Calculations on Cd₇Se₃Te₄ [P1, triclinic] with HSE06 yield a calculated largest energy gap near the Fermi level of 1.314 eV and a calculated gap between the highest occupied and lowest unoccupied levels of 1.314 eV.

With HSE06, we obtain for the neutral point defect V_F in NbGaF₆ [P312, trigonal] (supercell size: 24 atoms) (remark: doubtful) a calculated largest energy gap near the Fermi level of 3.072 eV.

With evGW0@r2SCAN, we obtain for Cs2KRhF6 [Fm-3m] a calculated largest energy gap near the Fermi level of 6.862 eV and a calculated gap between the highest occupied and lowest unoccupied levels of 6.862 eV.

Calculations on the point defect Au_Zn (site 4 of 5) in MgZn₅S₃Se₃ [Cm, monoclinic] (1/15 substitution) with WC yield a calculated largest energy gap near the Fermi level of 1.159 eV and a calculated gap between the highest occupied and lowest unoccupied levels of 0.000 eV.

Calculations on ordered Sn₀.₁₈₇₅Si₀.₈₁₂₅ [Pm, monoclinic] with HSE12s+SOC yield a calculated largest energy gap near the Fermi level of 0.385 eV and a calculated gap between the highest occupied and lowest unoccupied levels of 0.385 eV.

With HSE06, we obtain for the point defect Ge_V in scheelite-type yttrium orthovanadate (1/4 substitution) a calculated largest energy gap near the Fermi level of 3.880 eV, a calculated gap between the highest occupied and lowest unoccupied levels of 0.000 eV, a total spin magnetic moment of the cell of 1 Bohr magnetons and a maximum local spin moment of 0.184 Bohr magnetons. Experiment gives undoped YVO4 (I41/amd) a band gap of 3.8 eV.

Calculations on the point defect Sn_Pb (site 4 of 4) in ordered PbS₀.₈₇₅Se₀.₁₂₅ [Cmmm, orthorhombic] (12.5% Sn substitution) with HSE06 yield a calculated largest energy gap near the Fermi level of 0.555 eV and a calculated gap between the highest occupied and lowest unoccupied levels of 0.555 eV.

With PBEsol, we obtain for molybdenum(VI) oxide (MoO₃) [P1, triclinic] a calculated largest energy gap near the Fermi level of 1.579 eV and a calculated gap between the highest occupied and lowest unoccupied levels of 1.579 eV. Measurements on MoO3 (Pnma) find a band gap of 2.9 eV (crystalline).

Calculations on Na2RhF6 [P-31m] with HSE06 (remark: doubtful) yield a calculated largest energy gap near the Fermi level of 2.143 eV.

With HSE06, we obtain for the neutral point defect Ga_Sc (site 2 of 4) in ordered Sc₀.₈₇₅Ga₀.₁₂₅N [C2/m, monoclinic] (supercell size: 32 atoms) a calculated largest energy gap near the Fermi level of 1.496 eV and a calculated gap between the highest occupied and lowest unoccupied levels of 1.496 eV.

Calculations on Br substituting for Cl (next to 2 Cd and 2 Sr) in SrPbCdO2Cl2 [Cm] (1 in 8) with HSE06 yield a calculated largest energy gap near the Fermi level of 4.042 eV and a calculated gap between the highest occupied and lowest unoccupied levels of 4.042 eV.

Calculations on Ba₂HfOS₃ [Immm, orthorhombic] with HSE06 yield a calculated largest energy gap near the Fermi level of 2.636 eV and a calculated gap between the highest occupied and lowest unoccupied levels of 2.636 eV.

Calculations on BaScAsO5 [C2/c] with HSEsol yield a calculated largest energy gap near the Fermi level of 4.767 eV and a calculated gap between the highest occupied and lowest unoccupied levels of 4.767 eV.

With HSE06, we obtain for the point defect Ru_Rh in ScZnRhO₄ [Imma, orthorhombic] (1/4 substitution) a calculated largest energy gap near the Fermi level of 2.025 eV, a calculated gap between the highest occupied and lowest unoccupied levels of 2.025 eV, a total spin magnetic moment of the cell of 1 Bohr magnetons and a maximum local spin moment of 0.751 Bohr magnetons.

With r2SCANh, we obtain for the point defect Ge_Pb in LiZrRhPb [F4̄3m, cubic] (1/8 substitution) a calculated largest energy gap near the Fermi level of 1.740 eV and a calculated gap between the highest occupied and lowest unoccupied levels of 1.740 eV.

Calculations on the neutral point defect V_S (site 3 of 5) in ordered Cd₀.₂₅Zn₀.₇₅S₀.₆₂₅Se₀.₃₇₅ [P3m1, trigonal] (supercell size: 48 atoms) with DD-RSH-CAM yield a calculated largest energy gap near the Fermi level of 2.261 eV and a calculated gap between the highest occupied and lowest unoccupied levels of 2.261 eV.

With HSE12s, we obtain for the point defect Sn_Cr in CrVMoO₇ [P1̄, triclinic] (1/4 substitution) a calculated largest energy gap near the Fermi level of 2.578 eV, a calculated gap between the highest occupied and lowest unoccupied levels of 2.578 eV, a total spin magnetic moment of the cell of 10 Bohr magnetons and a maximum local spin moment of 2.608 Bohr magnetons.

Calculations on the point defect S_As in B₄P₂AsSb [P4̄m2, tetragonal] (1/8 substitution) with optB88-vdW yield a calculated largest energy gap near the Fermi level of 0.779 eV and a calculated gap between the highest occupied and lowest unoccupied levels of 0.000 eV.

With DD-r2SCANH, we obtain for a neutral Cd-on-Zn antisite in MgCdZn2O4 [P-42m] (32-atom cell) a calculated largest energy gap near the Fermi level of 3.210 eV and a calculated gap between the highest occupied and lowest unoccupied levels of 3.210 eV.

With RS-DDH, we obtain for S substituting for Te (site 3 of 3) in MgTe [R3m] (1 in 12) a calculated largest energy gap near the Fermi level of 3.436 eV and a calculated gap between the highest occupied and lowest unoccupied levels of 3.436 eV. In experiments on undoped MgTe (zincblende, F-43m), the band gap is 3.4 eV (direct, low temperature).

With HSE06, we obtain for the point defect As_Bi in anti-K2NiF4-type Ca₄Bi₂O (1/10 substitution) a calculated largest energy gap near the Fermi level of 1.515 eV and a calculated gap between the highest occupied and lowest unoccupied levels of 1.515 eV.

Calculations on the point defect As_Ga in rhombohedral perovskite lanthanum gallate (1/6 substitution) with HSE06 yield a calculated largest energy gap near the Fermi level of 3.070 eV and a calculated gap between the highest occupied and lowest unoccupied levels of 3.070 eV. Experiment gives undoped LaGaO3 (orthorhombic perovskite, Pnma) a band gap of 4.4 eV.

With HSE06, we obtain for the neutral point defect Liᵢ in Pb₆SSe₄Te [P1, triclinic] (supercell size: 36 atoms) a calculated largest energy gap near the Fermi level of 0.539 eV and a calculated gap between the highest occupied and lowest unoccupied levels of 0.000 eV.

Calculations on the point defect Bi_Te in Rb₂Cu₂HfTe₄ [C222, orthorhombic] (1/16 substitution) with ωB97X (remark: doubtful) yield a calculated largest energy gap near the Fermi level of 5.000 eV.